DFT results

formula & space group & system & functional & remark & net unpaired spin inside the atomic Voronoi polyhedron [electrons] \\
\hline
monoclinic HfO2 & P21/c & Al on Hf's site next to a vacancy of O, charge 0, spin 1/2, on the O site with 3 Hf at a mean 2.08 Å, about C1 symmetry, nucleus: Hf with 6 O at 2.03 to 2.22 Å, with the most spin & DD-PBE0 on HSE06 geometries & - & 0.320 \\
diamond cubic Si & Fd-3m & C on Si's site next to interstitial H, charge 0, spin 1/2, about C3v symmetry, nucleus: Si with 4 Si at 2.35 to 2.36 Å, 5.68 Å from the atom with the most spin, mean of 3 alike & DD-PBE0 on HSE06 geometries & - & 0.021 \\
4H-SiC & P63mc & interstitial O next to interstitial O, 4H polytype, charge +1, spin 1/2, about Cs symmetry, nucleus: Si with 4 C at 1.81 to 1.89 Å, 1.81 Å from the atom with the most spin, mean of 2 alike & DD-PBE0 on HSE06 geometries & this charge is never the stable one & 0.008 \\